GGA-PBEsol gives rhombohedral Y₃InAlN₅ in R3m an electron effective mass m* of 0.39 mₑ.
r2SCAN meta-GGA gives monoclinic SbGaCl₆ in C2 an electron effective mass m* of 1.52 mₑ.